ordered Hf0.5Zr0.5O2 in Pc, #7, Mg–Y defect pair (Mg(Hf)–Y(Hf)), polar orthorhombic phase, Hf and Zr in alternate (001) planes, charge -1, atom: Mg with 7 O at 1.98 to 2.38 Å, part of the defect by HSE06 ΔSCF on r²SCAN geometries (remark: such values missed their lab check, which had only other elements; the frozen core may make Mg's shifts 10 to 20% too large) -> Mg 2p core-level binding energy shift relative to substitutional Mg on the Hf site in charge state -2 0.09 eV
magnesium monoxide in Fm-3m, #225, B–N defect pair (B(Mg)–N(O)), charge -2, atom: Mg with 5 O at 2.06 to 2.15 Å, 1 N at 2.17 Å and 1 B at 2.51 Å, 2.2 Å from the defect by PBEsol ΔSCF on r²SCAN geometries (remark: such values missed their lab check, which had only other elements; the frozen core may make Mg's shifts 10 to 20% too large) -> Mg 2p core-level shift (CLS) referenced to the ideal bulk crystal -0.75 eV
bixbyite diindium trioxide in Ia-3, #206, Hf–Mg defect pair (Hf(In)–Mg(In)), charge 0, on the In site with 6 O at 2.13 to 2.23 Å and the In site with 6 O at 2.18 Å, atom: Mg with 6 O at 2.11 to 2.25 Å, part of the defect by r²SCAN ΔSCF (remark: such values missed their lab check, which had only other elements; the frozen core may make Mg's shifts 10 to 20% too large) -> Mg 2p core-level binding energy shift relative to substitutional Mg on the In site in charge state -1 0.53 eV, Mg 2p BE shift due to initial-state effects, relative to the Mg-on-In defect at q = -1 0.51 eV, final-state screening term in ΔE_B(Mg 2p) relative to Mg_In(q = -1) 0.02 eV
zinc-blende GaP in F-43m, Mg on Ga's site next to Si on Ga's site, charge 0, atom: Mg with 4 P at 2.45 to 2.50 Å, part of the defect by PBEsol ΔSCF on r²SCAN geometries (remark: such values missed their lab check, which had only other elements; one k-point can split like atoms by about 0.3 eV; the frozen core may make Mg's shifts 10 to 20% too large) -> Mg 2p core-level binding energy shift relative to substitutional Mg on the Ga site in charge state -1 0.36 eV
h-BN in P63/mmc, Mg on B's site next to Mg on B's site, at the measured lattice, charge -2, atom: Mg with 4 N at 1.92 to 2.15 Å, part of the defect by PBEsol ΔSCF on r²SCAN geometries (remark: such values missed their lab check, which had only other elements; the frozen core may make Mg's shifts 10 to 20% too large) -> Mg 2p core-level binding energy shift relative to substitutional Mg on the B site in charge state -1 0.19 eV
monoclinic hafnium(IV) oxide, Mg–Y defect pair (Mg(Hf)–Y(Hf)), charge -1, atom: Mg with 7 O at 2.03 to 2.29 Å, part of the defect by PBEsol ΔSCF on r²SCAN geometries (remark: such values missed their lab check, which had only other elements; the frozen core may make Mg's shifts 10 to 20% too large) -> Mg 2p core-level binding energy shift relative to substitutional Mg on the Hf site in charge state -2 0.44 eV
wurtzite aluminium nitride, Mg–Ti defect pair (Mg(Al)–Ti(Al)), charge 0, atom: Mg with 4 N at 2.01 to 2.07 Å, part of the defect by r²SCAN ΔSCF (remark: such values missed their lab check, which had only other elements; the frozen core may make Mg's shifts 10 to 20% too large) -> Mg 2p core-level binding energy shift relative to substitutional Mg on the Al site in charge state -1 0.65 eV, Mg 2p BE shift due to initial-state effects, relative to the Mg-on-Al defect at q = -1 0.67 eV, final-state screening term in ΔE_B(Mg 2p) relative to Mg_Al(q = -1) -0.02 eV
hexagonal gallium mononitride, F–Mg defect pair (F(N)–Mg(Ga)), charge -1, atom: Mg with 1 F at 1.91 Å and 3 N at 2.00 to 2.02 Å, part of the defect by r²SCAN ΔSCF (remark: such values missed their lab check, which had only other elements; the frozen core may make Mg's shifts 10 to 20% too large) -> Mg 2p core-level binding energy shift relative to substitutional Mg on the Ga site in charge state -1 0.64 eV, Mg 2p BE shift due to initial-state effects, relative to the Mg-on-Ga defect at q = -1 0.59 eV, final-state screening term in ΔE_B(Mg 2p) relative to Mg_Ga(q = -1) 0.05 eV
zinc blende gallium monoarsenide in F-43m, #216, Mg–O defect pair (Mg(Ga)–O(As)), charge 0, atom: Mg with 1 O at 2.00 Å and 3 As at 2.60 to 2.64 Å, part of the defect by r²SCAN ΔSCF (remark: such values missed their lab check, which had only other elements; one k-point can split like atoms by about 0.3 eV; the frozen core may make Mg's shifts 10 to 20% too large) -> Mg 2p core-level binding energy shift relative to substitutional Mg on the Ga site in charge state -1 1.08 eV, Mg 2p BE shift due to initial-state effects, relative to the Mg-on-Ga defect at q = -1 0.83 eV, final-state screening term in ΔE_B(Mg 2p) relative to Mg_Ga(q = -1) 0.25 eV